r2SCAN+D4 gives a neutral Al vacancy (site 3 of 4) in GaAl7N8 in Fmm2 (48-atom cell, from the pure elements) a defect formation energy of 8.97 eV. revTPSS gives a neutral scandium vacancy defect (next to 1 As, 3 Bi and 2 P) in Sc4PAsBi2 in P2/m (32-atom cell, chemical potentials of the pure elements) (remark: doubtful: it includes the strain energy of another functional's geometry) a defect formation energy of 3.36 eV. PET-OMat-S (machine-learned potential) gives a neutral W-on-Mo antisite in WMoRu5Co in Amm2 (32-atom cell, from the pure elements) a defect formation energy of -0.05 eV. HSE06 gives a neutral nitrogen vacancy defect (site 1 of 5) in W2Ta3N5 in Amm2 (50-atom cell, chemical potentials of the pure elements) (remark: doubtful: it includes the strain energy of another functional's geometry) a defect formation energy of 1.87 eV. r²SCAN predicts that a neutral B interstitial in Mo5Cr3N8 in Pmm2 (32-atom cell, from the pure elements) (remark: doubtful: the cells may be in different spin or electronic states, so their differences needn't come from the stated change) has a defect formation energy of 2.55 eV. PBEsol+D3 predicts that a neutral phosphorus antisite on the gallium site (site 1 of 2) in famatinite-type In0.25Ga0.75P (32-atom cell, chemical potentials of the pure elements) (remark: doubtful: it includes the strain energy of another functional's geometry) has a defect formation energy of 2.42 eV. WC predicts that a neutral Se vacancy (site 1 of 2) in Pb4SnSe2Te3 in Imm2 (30-atom cell, from the pure elements) (remark: doubtful: it includes the strain energy of another functional's geometry) has a defect formation energy of 2.58 eV. MACE-MPA-0 (machine-learned potential) predicts that a neutral nitrogen vacancy defect (site 2 of 3) in TiZr5N6 in P-3m1 (36-atom cell, chemical potentials of the pure elements) has a defect formation energy of 2.61 eV. HSE06 gives a neutral Al vacancy in CaGa3Al in I4mm (25-atom cell, from the pure elements) (remark: doubtful: it includes the strain energy of another functional's geometry) a defect formation energy of 0.48 eV. r²SCAN gives a neutral silicon antisite on the tin site (site 4 of 5) in Si6GeSn5 in Cm (36-atom cell, chemical potentials of the pure elements) a defect formation energy of -0.21 eV. SevenNet-l3i5 (machine-learned potential) gives a neutral native strontium interstitial in Pb2SrF6 in Immm (36-atom cell, chemical potentials of the pure elements) a defect formation energy of -0.74 eV. r2SCAN+SOC gives a neutral rhodium antisite on the iridium site in Sn2RhIrMg4 in P-6m2 (32-atom cell, chemical potentials of the pure elements) (remark: doubtful: it includes the strain energy of another functional's geometry) a defect formation energy of -0.14 eV. PBEsol gives a neutral silicon antisite on the zinc site (4-fold site) in Zn3MgSi2O8 in Imm2 (28-atom cell, chemical potentials of the pure elements) a defect formation energy of 2.23 eV. PBEsol predicts that a neutral niobium antisite on the tantalum site in Mo3Nb2Ta in Pmma (24-atom cell, chemical potentials of the pure elements) has a defect formation energy of 0.03 eV. r2SCAN+rVV10 gives a neutral gallium vacancy defect (site 3 of 3) in AlGa3N3P in Pm (32-atom cell, chemical potentials of the pure elements) a defect formation energy of 1.97 eV. r²SCAN gives a neutral lead antisite on the selenium site (site 3 of 4) in Pb7MgSe8 in P-1 (32-atom cell, chemical potentials of the pure elements) a defect formation energy of 3.31 eV.